Relaxed structures from a DFT study of interstitial F at the I2 stacking fault on (0001) in Zr (P63/mmc)

They can include metastable forms and reference structures, such as a clean host or a free molecule. Learned potentials proposed many of the starting structures, and made any amorphous part.

A guest at one site (FZr120), relaxed in r2SCAN:
121
Lattice="9.7341 -5.62 0 0 11.24 0 -1.6224 -0.9367 25.819" pbc="T T T"
Zr 6.484 -3.747 2.54
Zr 8.108 -0.935 2.541
Zr 6.492 1.873 2.54
Zr 4.868 4.686 2.54
Zr -0.003 7.489 2.54
Zr 3.245 7.489 2.541
Zr 1.621 -0.935 2.553
Zr 4.863 -0.936 2.554
Zr 0.001 1.871 2.553
Zr 3.24 1.871 2.553
Zr 1.621 4.68 2.554
Zr 8.113 4.684 2.555
Zr 4.861 -2.814 5.118
Zr 8.09 -2.8 5.104
Zr -0.007 -0.004 5.145
Zr 3.25 -0.004 5.145
Zr 6.488 0.005 5.118
Zr 1.621 2.817 5.145
Zr 4.886 2.821 5.104
Zr 8.115 2.806 5.118
Zr -0.007 5.616 5.118
Zr 3.249 5.616 5.118
Zr 6.488 5.625 5.118
Zr 1.621 8.406 5.104
Zr 6.485 -3.746 7.7
Zr 1.617 -0.995 7.666
Zr 4.877 -0.948 7.706
Zr 8.104 -0.942 7.7
Zr -0.053 1.898 7.666
Zr 3.287 1.898 7.665
Zr 6.485 1.874 7.7
Zr 1.618 4.697 7.706
Zr 4.865 4.68 7.7
Zr 8.094 4.673 7.707
Zr -0.002 7.489 7.7
Zr 3.236 7.489 7.7
F 1.618 0.934 8.961
Zr 4.87 -2.816 10.311
Zr 8.106 -2.812 10.311
Zr 6.493 -0.007 10.311
Zr 4.862 2.807 10.31
Zr 8.1 2.803 10.311
Zr -0.004 5.626 10.311
Zr 3.24 5.626 10.311
Zr 6.478 5.613 10.311
Zr 1.618 8.426 10.311
Zr -0.074 -0.043 10.375
Zr 3.311 -0.042 10.375
Zr 1.619 2.888 10.375
Zr 8.115 -4.683 12.91
Zr 3.255 -1.872 12.91
Zr 6.493 -1.869 12.89
Zr 1.628 0.94 12.918
Zr 4.876 0.937 12.91
Zr 8.118 0.94 12.902
Zr 0.006 3.755 12.91
Zr 3.249 3.754 12.91
Zr 6.497 3.751 12.89
Zr 1.628 6.558 12.89
Zr 4.873 6.56 12.902
Zr 0.002 9.369 12.91
Zr 6.492 -3.735 15.489
Zr 1.63 -0.928 15.491
Zr 4.88 -0.936 15.489
Zr 8.11 -0.933 15.49
Zr 0.011 1.875 15.491
Zr 3.248 1.875 15.491
Zr 6.5 1.885 15.49
Zr 1.63 4.694 15.489
Zr 4.883 4.687 15.49
Zr 8.113 4.684 15.49
Zr 0.012 7.49 15.489
Zr 3.246 7.49 15.49
Zr 8.112 -4.682 18.071
Zr 3.248 -1.873 18.071
Zr 6.492 -1.872 18.078
Zr 1.625 0.938 18.074
Zr 4.872 0.938 18.071
Zr 8.115 0.938 18.072
Zr 0.002 3.75 18.071
Zr 3.248 3.75 18.071
Zr 6.492 3.748 18.078
Zr 1.625 6.558 18.078
Zr 4.87 6.558 18.072
Zr 0.002 9.367 18.071
Zr 6.492 -3.748 20.642
Zr 1.625 -0.938 20.641
Zr 4.867 -0.934 20.643
Zr 8.116 -0.934 20.643
Zr 0 1.876 20.641
Zr 3.249 1.876 20.641
Zr 6.492 1.872 20.643
Zr 1.625 4.682 20.643
Zr 4.867 4.686 20.643
Zr 8.116 4.686 20.643
Zr 0 7.496 20.642
Zr 3.249 7.496 20.643
Zr 8.113 -4.684 23.221
Zr 3.244 -1.873 23.221
Zr 6.489 -1.873 23.217
Zr 1.621 0.936 23.216
Zr 4.867 0.937 23.219
Zr 8.112 0.936 23.219
Zr 0 3.745 23.221
Zr 3.245 3.746 23.219
Zr 6.49 3.747 23.219
Zr 1.622 6.557 23.217
Zr 4.867 6.557 23.219
Zr 0 9.368 23.221
Zr 3.245 -3.744 25.791
Zr 6.493 -3.747 25.789
Zr -1.621 -0.936 25.796
Zr 1.622 -0.935 25.796
Zr 4.867 -0.937 25.792
Zr 0.002 1.873 25.796
Zr 3.242 1.872 25.79
Zr 6.49 1.877 25.791
Zr -1.62 4.683 25.791
Zr 1.622 4.684 25.792
Zr 4.87 4.682 25.791
Zr 0.001 7.497 25.789

A guest at one site (FZr120), relaxed in r2SCAN:
121
Lattice="9.7341 -5.62 0 0 11.24 0 -1.6224 -0.9367 25.819" pbc="T T T"
Zr 6.488 -3.746 2.551
Zr 1.62 -0.938 2.55
Zr 4.866 -0.938 2.551
Zr 8.112 -0.937 2.553
Zr -0.003 1.873 2.55
Zr 3.243 1.873 2.551
Zr 6.489 1.873 2.55
Zr 1.62 4.684 2.551
Zr 4.866 4.684 2.55
Zr 8.11 4.683 2.553
Zr -0.001 7.493 2.551
Zr 3.244 7.494 2.553
Zr 4.867 -2.814 5.121
Zr 8.106 -2.81 5.12
Zr -0.001 0 5.123
Zr 3.243 -0.007 5.116
Zr 6.487 0 5.121
Zr 1.615 2.813 5.116
Zr 4.87 2.812 5.115
Zr 8.115 2.811 5.12
Zr -0.004 5.623 5.121
Zr 3.243 5.619 5.121
Zr 6.491 5.623 5.12
Zr 1.619 8.426 5.12
Zr 6.484 -3.749 7.712
Zr 1.611 -0.949 7.707
Zr 4.868 -0.948 7.707
Zr 8.11 -0.941 7.71
Zr -0.016 1.871 7.707
Zr 3.239 1.871 7.681
Zr 6.496 1.87 7.705
Zr 1.613 4.69 7.707
Zr 4.867 4.691 7.705
Zr 8.103 4.679 7.71
Zr -0.005 7.491 7.712
Zr 3.239 7.494 7.71
Zr 3.24 -0.069 10.242
Zr 1.56 2.841 10.242
Zr 4.923 2.843 10.238
Zr 4.859 -2.818 10.296
Zr 8.103 -2.807 10.295
Zr -0.009 -0.005 10.303
Zr 6.49 -0.005 10.302
Zr 8.112 2.813 10.295
Zr -0.011 5.617 10.296
Zr 3.24 5.624 10.302
Zr 6.491 5.619 10.295
Zr 1.62 8.421 10.295
F 3.245 1.874 11.599
Zr 8.112 -4.685 12.904
Zr 3.249 -1.877 12.896
Zr 6.501 -1.87 12.903
Zr 8.121 0.934 12.903
Zr -0.001 3.753 12.896
Zr 6.498 3.752 12.895
Zr 1.631 6.565 12.903
Zr 4.869 6.566 12.903
Zr -0.002 9.368 12.904
Zr 1.566 0.905 12.96
Zr 4.93 0.907 12.956
Zr 3.25 3.817 12.956
Zr 6.494 -3.743 15.486
Zr 1.623 -0.943 15.493
Zr 4.877 -0.943 15.491
Zr 8.114 -0.931 15.488
Zr -0.006 1.878 15.493
Zr 3.25 1.877 15.517
Zr 6.506 1.877 15.491
Zr 1.622 4.695 15.491
Zr 4.878 4.696 15.491
Zr 8.12 4.689 15.488
Zr 0.005 7.496 15.486
Zr 3.25 7.493 15.488
Zr 8.109 -4.683 18.078
Zr 3.246 -1.871 18.077
Zr 6.493 -1.875 18.077
Zr 1.619 0.935 18.083
Zr 4.874 0.935 18.082
Zr 8.117 0.937 18.078
Zr 0.002 3.748 18.077
Zr 6.49 3.748 18.075
Zr 3.246 3.755 18.082
Zr 1.622 6.562 18.077
Zr 4.87 6.562 18.078
Zr -0.002 9.364 18.078
Zr 6.49 -3.745 20.647
Zr 1.623 -0.936 20.648
Zr 4.869 -0.936 20.647
Zr 8.112 -0.935 20.645
Zr 0 1.875 20.648
Zr 3.246 1.875 20.647
Zr 6.492 1.875 20.648
Zr 1.623 4.685 20.647
Zr 4.869 4.685 20.648
Zr 8.114 4.685 20.645
Zr 0.001 7.494 20.647
Zr 3.246 7.493 20.645
Zr 8.111 -4.684 23.221
Zr 3.244 -1.874 23.221
Zr 6.489 -1.873 23.222
Zr 1.622 0.937 23.221
Zr 4.866 0.937 23.222
Zr 8.111 0.936 23.222
Zr -0.001 3.747 23.221
Zr 3.244 3.747 23.222
Zr 6.489 3.747 23.222
Zr 1.622 6.557 23.222
Zr 4.866 6.557 23.222
Zr -0.001 9.367 23.221
Zr 6.49 -3.745 25.795
Zr -1.622 -0.936 25.795
Zr 1.623 -0.936 25.795
Zr 4.868 -0.936 25.796
Zr 8.112 -0.936 25.796
Zr 0.001 1.874 25.795
Zr 3.245 1.874 25.796
Zr 6.49 1.875 25.796
Zr 1.623 4.685 25.796
Zr 4.868 4.684 25.796
Zr 0.001 7.494 25.795
Zr 3.245 7.494 25.796

A guest at one site (FZr120), relaxed in r2SCAN:
121
Lattice="9.7341 -5.62 0 0 11.24 0 -1.6224 -0.9367 25.819" pbc="T T T"
Zr 6.489 -3.748 2.549
Zr 1.621 -0.938 2.549
Zr 4.864 -0.936 2.548
Zr 8.111 -0.938 2.546
Zr -0.002 1.873 2.549
Zr 3.243 1.872 2.547
Zr 6.487 1.872 2.549
Zr 1.621 4.68 2.548
Zr 4.865 4.682 2.549
Zr 8.112 4.683 2.545
Zr -0.001 7.493 2.549
Zr 3.243 7.493 2.546
Zr 4.864 -2.819 5.111
Zr 8.104 -2.806 5.12
Zr -0.004 -0.002 5.116
Zr 3.244 0 5.116
Zr 6.495 0.001 5.111
Zr 1.622 2.81 5.116
Zr 4.869 2.811 5.119
Zr 8.11 2.803 5.111
Zr -0.01 5.622 5.111
Zr 3.249 5.624 5.111
Zr 6.483 5.622 5.111
Zr 1.622 8.421 5.12
Zr 6.49 -3.765 7.708
Zr 1.617 -0.955 7.684
Zr 4.897 -0.961 7.68
Zr 8.121 -0.938 7.71
Zr -0.018 1.877 7.684
Zr 3.252 1.877 7.685
Zr 6.478 1.856 7.708
Zr 1.616 4.721 7.68
Zr 4.846 4.682 7.708
Zr 8.071 4.659 7.681
Zr -0.015 7.502 7.708
Zr 3.248 7.502 7.71
Zr -0.113 -0.066 10.239
Zr 3.345 -0.068 10.237
Zr 1.614 2.931 10.237
Zr 4.9 -2.828 10.298
Zr 8.098 -2.81 10.301
Zr 6.513 -0.03 10.298
Zr 4.868 2.81 10.302
Zr 8.067 2.792 10.297
Zr 6.452 5.59 10.297
Zr 0.001 5.657 10.298
Zr 3.231 5.655 10.298
Zr 1.616 8.418 10.301
F 1.618 0.934 10.977
Zr 8.094 -4.684 12.903
Zr 3.267 -1.888 12.903
Zr 6.5 -1.873 12.917
Zr 4.895 0.936 12.903
Zr 8.117 0.94 12.904
Zr 6.492 3.748 12.918
Zr -0.001 3.773 12.903
Zr 3.258 3.771 12.903
Zr 1.628 6.565 12.917
Zr 4.873 6.559 12.904
Zr -0.009 9.351 12.903
Zr 1.631 0.942 13.105
Zr 6.484 -3.756 15.494
Zr 1.628 -0.995 15.53
Zr 4.853 -0.921 15.491
Zr 8.123 -0.917 15.494
Zr -0.047 1.907 15.53
Zr 3.304 1.907 15.532
Zr 6.507 1.865 15.494
Zr 1.629 4.663 15.491
Zr 4.868 4.703 15.494
Zr 8.138 4.698 15.492
Zr -0.01 7.493 15.494
Zr 3.268 7.493 15.494
Zr 8.106 -4.686 18.09
Zr 3.255 -1.877 18.09
Zr 6.496 -1.874 18.065
Zr 1.624 0.938 18.071
Zr 4.879 0.934 18.09
Zr 8.115 0.938 18.093
Zr 6.488 3.746 18.065
Zr 0.002 3.758 18.09
Zr 3.248 3.758 18.09
Zr 1.625 6.563 18.065
Zr 4.87 6.558 18.093
Zr -0.005 9.363 18.09
Zr 1.624 -0.926 20.65
Zr 4.877 -0.941 20.648
Zr 0.01 1.869 20.65
Zr 3.238 1.869 20.649
Zr 1.624 4.694 20.648
Zr 8.105 4.679 20.649
Zr 6.49 -3.736 20.651
Zr 8.105 -0.94 20.651
Zr 6.492 1.883 20.651
Zr 4.877 4.68 20.651
Zr 0.009 7.488 20.651
Zr 3.238 7.489 20.651
Zr 8.112 -4.683 23.22
Zr 3.245 -1.873 23.219
Zr 6.489 -1.874 23.227
Zr 1.622 0.936 23.229
Zr 4.867 0.936 23.22
Zr 8.111 0.937 23.222
Zr 0.001 3.746 23.219
Zr 3.245 3.746 23.22
Zr 6.489 3.746 23.226
Zr 1.622 6.556 23.227
Zr 4.867 6.556 23.222
Zr 0 9.366 23.22
Zr 3.247 -3.744 25.793
Zr 6.49 -3.749 25.795
Zr -1.619 -0.935 25.793
Zr 1.623 -0.939 25.794
Zr 4.865 -0.935 25.793
Zr -0.002 1.875 25.794
Zr 3.248 1.875 25.794
Zr 6.49 1.871 25.794
Zr -1.619 4.684 25.793
Zr 1.623 4.68 25.793
Zr 4.866 4.685 25.794
Zr -0.002 7.495 25.795

A guest at one site (FZr120), relaxed in r2SCAN:
121
Lattice="9.7341 -5.62 0 0 11.24 0 -1.6224 -0.9367 25.819" pbc="T T T"
Zr 4.87 -0.96 2.543
Zr 1.605 -0.927 2.536
Zr 8.131 -0.922 2.542
Zr -0.001 1.854 2.536
Zr 6.468 1.883 2.543
Zr 1.604 4.698 2.543
Zr 4.864 4.661 2.543
Zr 8.127 4.693 2.535
Zr 3.266 7.503 2.542
Zr 6.473 -3.737 2.559
Zr 3.26 1.883 2.557
Zr -0.001 7.475 2.559
Zr -0.003 -0.001 5.026
Zr 8.104 -2.799 5.109
Zr 3.255 -0.001 5.108
Zr 6.488 -0.001 5.086
Zr 1.626 2.82 5.108
Zr 8.103 2.8 5.109
Zr 3.243 5.62 5.086
Zr 6.475 5.618 5.109
Zr 1.628 8.418 5.109
Zr 4.86 -2.809 5.161
Zr 4.869 2.811 5.16
Zr -0.003 5.615 5.161
Zr 6.525 -3.771 7.728
Zr 1.846 -1.069 7.695
Zr 4.924 -0.91 7.718
Zr 8.053 -0.9 7.72
Zr 3.2 1.848 7.727
Zr 6.479 1.804 7.719
Zr -0.003 2.135 7.695
Zr 7.881 4.55 7.696
Zr 1.673 4.721 7.718
Zr 4.801 4.709 7.719
Zr 3.247 7.425 7.72
Zr -0.004 7.537 7.728
F -0.004 -0.002 7.988
Zr 4.862 -2.813 10.271
Zr 8.105 -2.796 10.327
Zr -0.004 -0.002 10.271
Zr 3.255 -0.011 10.325
Zr 1.618 2.825 10.325
Zr 4.861 2.807 10.27
Zr 8.093 2.798 10.327
Zr -0.006 5.618 10.271
Zr 6.469 5.611 10.327
Zr 1.63 8.418 10.327
Zr 6.484 -0.003 10.354
Zr 3.239 5.617 10.354
Zr 8.134 -4.689 12.896
Zr 3.258 -1.871 12.903
Zr 6.484 -1.873 12.905
Zr 1.611 0.931 12.893
Zr 8.128 0.932 12.905
Zr 4.877 0.953 12.904
Zr 3.264 3.748 12.904
Zr 6.488 3.746 12.903
Zr 0.008 3.758 12.903
Zr 1.619 6.553 12.905
Zr 4.871 6.574 12.905
Zr 0.006 9.389 12.896
Zr 6.498 -3.743 15.485
Zr 1.63 -0.933 15.486
Zr 4.875 -0.93 15.487
Zr 8.117 -0.933 15.485
Zr 0.007 1.879 15.486
Zr 3.249 1.876 15.482
Zr 6.498 1.876 15.487
Zr 1.632 4.688 15.487
Zr 4.873 4.69 15.487
Zr 8.117 4.687 15.485
Zr 0.007 7.5 15.485
Zr 3.25 7.497 15.485
Zr 8.115 -4.684 18.068
Zr 3.249 -1.875 18.07
Zr 6.496 -1.87 18.069
Zr 1.629 0.941 18.07
Zr 4.867 0.941 18.069
Zr 8.116 0.935 18.07
Zr 3.248 3.745 18.069
Zr 0 3.752 18.07
Zr 6.495 3.75 18.068
Zr 1.628 6.561 18.069
Zr 4.868 6.562 18.07
Zr 0.001 9.37 18.068
Zr 6.491 -3.745 20.636
Zr 1.625 -0.935 20.637
Zr 4.869 -0.935 20.635
Zr 8.113 -0.935 20.645
Zr 0.003 1.876 20.637
Zr 3.246 1.874 20.644
Zr 6.492 1.874 20.637
Zr 1.624 4.685 20.635
Zr 4.868 4.686 20.637
Zr 8.114 4.685 20.642
Zr 0.002 7.495 20.636
Zr 3.246 7.494 20.645
Zr 8.113 -4.672 23.211
Zr 3.246 -1.865 23.214
Zr 6.483 -1.876 23.214
Zr 1.616 0.934 23.219
Zr 4.874 0.933 23.214
Zr 8.112 0.946 23.219
Zr 0.008 3.744 23.214
Zr 6.48 3.742 23.212
Zr 3.245 3.755 23.214
Zr 1.616 6.554 23.214
Zr 4.874 6.553 23.219
Zr 0.01 9.362 23.211
Zr 6.487 -3.746 25.795
Zr 1.625 -0.934 25.795
Zr 4.867 -0.936 25.787
Zr 8.112 -0.936 25.782
Zr 0.003 1.875 25.795
Zr 3.247 1.875 25.782
Zr 6.491 1.871 25.796
Zr 1.623 4.684 25.787
Zr 4.865 4.687 25.796
Zr 8.113 4.685 25.754
Zr -0.001 7.492 25.795
Zr 3.245 7.495 25.782

A guest at one site (FZr120), relaxed in r2SCAN:
121
Lattice="9.7341 -5.62 0 0 11.24 0 -1.6224 -0.9367 25.819" pbc="T T T"
F 1.622 0.936 1.27
Zr 6.484 -3.741 2.575
Zr 1.621 -1 2.618
Zr 4.872 -0.941 2.565
Zr 8.103 -0.937 2.576
Zr -0.056 1.904 2.618
Zr 3.298 1.904 2.62
Zr 6.491 1.879 2.575
Zr 1.621 4.689 2.565
Zr 4.873 4.682 2.575
Zr 8.106 4.68 2.565
Zr 0.003 7.486 2.575
Zr 3.24 7.486 2.576
Zr 4.859 -2.811 5.141
Zr -0.008 -0.005 5.126
Zr 3.251 -0.006 5.126
Zr 6.485 0.006 5.141
Zr 1.621 2.819 5.126
Zr 8.117 2.808 5.141
Zr -0.006 5.614 5.141
Zr 3.248 5.613 5.141
Zr 6.49 5.626 5.141
Zr 8.089 -2.799 5.159
Zr 4.887 2.822 5.16
Zr 1.621 8.405 5.159
Zr 6.479 -3.752 7.736
Zr 1.617 -0.936 7.728
Zr 4.861 -0.94 7.721
Zr 8.105 -0.935 7.736
Zr -0.002 1.868 7.728
Zr 3.236 1.869 7.727
Zr 6.488 1.869 7.736
Zr 1.617 4.68 7.721
Zr 4.862 4.685 7.736
Zr 8.107 4.681 7.72
Zr -0.01 7.487 7.736
Zr 3.243 7.487 7.736
Zr 4.863 -2.811 10.313
Zr 8.108 -2.814 10.314
Zr -0.006 -0.004 10.309
Zr 3.241 -0.003 10.309
Zr 6.484 -0.004 10.313
Zr 1.618 2.809 10.309
Zr 4.861 2.807 10.315
Zr 8.106 2.809 10.312
Zr -0.003 5.617 10.313
Zr 3.238 5.617 10.313
Zr 6.486 5.616 10.312
Zr 1.617 8.428 10.314
Zr 8.118 -4.68 12.897
Zr 3.25 -1.869 12.896
Zr 6.494 -1.87 12.898
Zr 1.628 0.94 12.895
Zr 4.872 0.94 12.898
Zr 8.117 0.94 12.898
Zr 0.006 3.749 12.896
Zr 3.25 3.749 12.898
Zr 6.496 3.751 12.897
Zr 1.628 6.559 12.898
Zr 4.873 6.56 12.898
Zr 0.006 9.371 12.897
Zr 6.497 -3.743 15.484
Zr 1.629 -0.932 15.482
Zr 4.874 -0.933 15.481
Zr 8.119 -0.932 15.481
Zr 0.008 1.877 15.482
Zr 3.25 1.877 15.484
Zr 6.496 1.877 15.481
Zr 1.629 4.688 15.481
Zr 4.874 4.688 15.481
Zr 8.119 4.688 15.482
Zr 0.007 7.498 15.484
Zr 3.252 7.498 15.481
Zr 8.115 -4.682 18.068
Zr 3.245 -1.871 18.063
Zr 6.492 -1.874 18.066
Zr 1.624 0.938 18.069
Zr 4.868 0.939 18.065
Zr 8.115 0.939 18.066
Zr 0.002 3.746 18.063
Zr 3.247 3.746 18.065
Zr 6.494 3.749 18.063
Zr 1.623 6.559 18.066
Zr 4.871 6.559 18.066
Zr 0.002 9.369 18.068
Zr 6.492 -3.747 20.642
Zr 1.622 -0.934 20.636
Zr 4.873 -0.934 20.628
Zr 8.111 -0.932 20.628
Zr 0.001 1.872 20.636
Zr 3.245 1.874 20.642
Zr 6.49 1.871 20.628
Zr 1.627 4.687 20.628
Zr 4.865 4.685 20.628
Zr 8.116 4.686 20.636
Zr 0.001 7.496 20.642
Zr 3.248 7.491 20.628
Zr 8.104 -4.68 23.23
Zr 3.264 -1.886 23.198
Zr 6.495 -1.873 23.214
Zr 1.628 0.94 23.23
Zr 4.864 0.93 23.215
Zr 8.107 0.942 23.215
Zr 3.237 3.747 23.215
Zr 6.468 3.734 23.198
Zr -0.001 3.77 23.198
Zr 1.625 6.562 23.214
Zr 4.869 6.55 23.215
Zr -0.001 9.358 23.23
Zr 1.676 -0.966 25.742
Zr 0.001 1.935 25.742
Zr 8.059 4.653 25.741
Zr 3.252 -3.746 25.784
Zr 6.485 -3.742 25.794
Zr 4.872 -0.943 25.784
Zr 3.249 1.876 25.794
Zr 6.483 1.874 25.784
Zr -1.618 4.69 25.784
Zr 1.619 4.691 25.784
Zr 4.864 4.677 25.784
Zr 0.001 7.487 25.794

A guest at one site (FZr120), relaxed in r2SCAN:
121
Lattice="9.7341 -5.62 0 0 11.24 0 -1.6224 -0.9367 25.819" pbc="T T T"
F 3.245 1.873 0.2
Zr 8.115 -0.939 2.53
Zr 3.244 1.872 2.525
Zr 8.108 4.681 2.53
Zr 3.245 7.496 2.53
Zr 6.488 -3.747 2.607
Zr 1.615 -0.951 2.587
Zr 4.873 -0.95 2.587
Zr -0.015 1.874 2.587
Zr 6.503 1.874 2.587
Zr 1.614 4.694 2.587
Zr 4.874 4.694 2.587
Zr -0.001 7.492 2.607
Zr 4.843 -2.826 5.148
Zr 8.108 -2.786 5.147
Zr -0.026 -0.015 5.143
Zr 3.243 0.034 5.134
Zr 6.511 -0.015 5.142
Zr 1.651 2.791 5.134
Zr 4.835 2.791 5.134
Zr 8.111 2.834 5.147
Zr -0.025 5.606 5.148
Zr 3.243 5.646 5.142
Zr 6.51 5.606 5.147
Zr 1.642 8.414 5.147
Zr 6.485 -3.751 7.73
Zr 1.617 -0.94 7.721
Zr 4.861 -0.939 7.722
Zr 8.108 -0.941 7.739
Zr -0.005 1.87 7.721
Zr 3.24 1.87 7.736
Zr 6.485 1.87 7.721
Zr 1.617 4.679 7.722
Zr 4.862 4.681 7.721
Zr 8.105 4.679 7.738
Zr -0.006 7.491 7.73
Zr 3.239 7.492 7.739
Zr 4.866 -2.809 10.313
Zr 8.104 -2.816 10.314
Zr -0.002 -0.002 10.31
Zr 3.237 -0.006 10.309
Zr 6.481 -0.005 10.31
Zr 1.613 2.805 10.309
Zr 4.867 2.81 10.309
Zr 8.102 2.804 10.313
Zr 0.001 5.618 10.313
Zr 3.237 5.614 10.31
Zr 6.479 5.614 10.313
Zr 1.614 8.426 10.314
Zr 8.12 -4.68 12.896
Zr 3.254 -1.866 12.896
Zr 6.499 -1.869 12.908
Zr 1.63 0.94 12.904
Zr 4.876 0.94 12.893
Zr 8.121 0.941 12.893
Zr 0.011 3.751 12.896
Zr 3.252 3.752 12.893
Zr 6.497 3.751 12.908
Zr 1.631 6.562 12.908
Zr 4.876 6.561 12.893
Zr 0.008 9.372 12.896
Zr 6.497 -3.755 15.483
Zr 1.629 -0.948 15.48
Zr 4.864 -0.925 15.487
Zr 8.131 -0.927 15.482
Zr -0.006 1.885 15.48
Zr 3.267 1.886 15.479
Zr 6.497 1.864 15.482
Zr 1.631 4.674 15.487
Zr 4.863 4.694 15.482
Zr 8.13 4.693 15.486
Zr -0.003 7.504 15.483
Zr 3.263 7.504 15.482
Zr 1.628 0.939 18.034
Zr 8.115 -4.684 18.077
Zr 3.25 -1.872 18.076
Zr 6.495 -1.871 18.057
Zr 4.871 0.938 18.077
Zr 8.116 0.938 18.068
Zr 3.248 3.749 18.077
Zr 6.494 3.749 18.057
Zr 0.004 3.75 18.076
Zr 1.628 6.56 18.057
Zr 4.871 6.56 18.068
Zr 0.002 9.369 18.077
Zr 6.49 -3.721 20.634
Zr 1.625 -0.909 20.633
Zr 4.888 -0.947 20.648
Zr 8.092 -0.947 20.635
Zr 0.026 1.861 20.633
Zr 3.224 1.861 20.636
Zr 6.494 1.899 20.634
Zr 1.624 4.706 20.648
Zr 4.892 4.673 20.634
Zr 0.023 7.481 20.634
Zr 3.226 7.48 20.635
Zr 8.096 4.674 20.65
Zr 1.622 0.936 23.148
Zr 8.101 -4.681 23.205
Zr 3.251 -1.883 23.205
Zr 4.88 0.937 23.205
Zr 8.112 0.937 23.18
Zr -0.005 3.756 23.205
Zr 3.252 3.757 23.205
Zr 4.868 6.556 23.18
Zr -0.003 9.355 23.205
Zr 6.492 -1.875 23.258
Zr 6.486 3.744 23.257
Zr 1.622 6.559 23.258
Zr 6.428 -3.773 25.804
Zr 1.621 -1.206 25.796
Zr -1.581 -0.913 25.811
Zr 4.825 -0.912 25.812
Zr 8.104 -0.872 25.803
Zr 6.551 1.848 25.803
Zr -0.233 2.006 25.796
Zr 3.478 2.007 25.795
Zr 1.623 4.634 25.812
Zr 4.876 4.749 25.803
Zr -0.053 7.453 25.804
Zr 3.297 7.453 25.803
